Calculated properties

vdW-DF-cx run on C1 S2 (P42/mnm) finished: calculated band gap = 2.8 eV
HSE run on Ga2 In1 N4 Sc1 (P4/mmm) finished: density of states within about 0.2 eV of the Fermi level = 0.015 states/eV per atom
r²SCAN run on Fe1 Mn2 Nb1 (P4/mmm) (remark: doubtful: it relaxed to a cell whose proportions differ from the given one's by over 8%) finished: bulk modulus = 113 GPa
HSE run on AgCd2InS4 (Cm) finished: calculated smallest direct gap = 1.280 eV, median energy of the optical transitions = 6.627 eV
MS-B86bl run on MnNi2As (P4/mmm), -2.4% biaxial strain in the (001) plane finished: density of states within about 0.4 eV of the Fermi level = 0.469 states/eV per atom, spin polarisation near the Fermi level = -4.26 %, largest spin moment on one atom = 3.136 μB
GGA-PBEsol run on Ag2 Bi1 In5 Ni2 (P3m1), under 0.5 GPa pressure finished: calculated band gap = 0.0 eV
HSEsol run on Bi1 Ca2 O6 Sc1 (Fm-3m), fixed Sr2ScBiO6 cell finished: calculated band gap = 4.0 eV
TM run on Co1 Ni9 Pt2 (P4/mmm), uniaxial strain ∥ [100]: +1.6% finished: density of states within about 0.4 eV of the Fermi level = 1.283 states/eV per atom, spin polarisation near the Fermi level = -64.00 %, largest spin moment on one atom = 1.900 μB